compound, system, method, remark, result
bare Ir(111) surface, "C atom (bonded to 2 O and C, and to Ir of the surface) of intact adsorbed CF3COOH, coverage 0.98 per nm²", r2SCAN+rVV10, -, smallest bonded C–O distance 1.34 angstrom; maximum C–O bond length 1.51 angstrom; r(C-C) 1.54 angstrom; d(C–Ir_surf) 2.10 angstrom; Δz above the uppermost heavy atom of the adsorbate-free surface 2.0 angstrom
bare Ru(0001) surface, "C atom (in CHO2; bonded to 2 O, and to Ru of the surface) of reacted HCOOH (split into CHO2 (on Ru) and H (on Ru)), coverage 0.99 per nm²", r2SCAN+rVV10, other products may be lower, smallest bonded C–O distance 1.26 angstrom; maximum C–O bond length 1.33 angstrom; d(C–Ru_surf) 2.03 angstrom; Δz above the uppermost heavy atom of the adsorbate-free surface 1.9 angstrom
bare m-HfO2(-111) surface, "C atom (in C2H3O2; bonded to 2 O and C) of reacted acetic acid (split into C2H3O2 (on Hf) and H (on O)), coverage 0.76 per nm²", r2SCAN+rVV10, other products may be lower, smallest bonded C–O distance 1.26 angstrom; maximum C–O bond length 1.28 angstrom; r(C-C) 1.49 angstrom; Δz above the uppermost heavy atom of the adsorbate-free surface 1.3 angstrom
pristine bixbyite-type Y2O3(111), "C atom (in C2H3O2; bonded to 2 O and C) of reacted acetic acid (split into C2H3O2 (on Y) and H (on O)), coverage 0.52 per nm²", r2SCAN+rVV10, other products may be lower, smallest bonded C–O distance 1.25 angstrom; maximum C–O bond length 1.29 angstrom; r(C-C) 1.50 angstrom; Δz above the uppermost heavy atom of the adsorbate-free surface 1.4 angstrom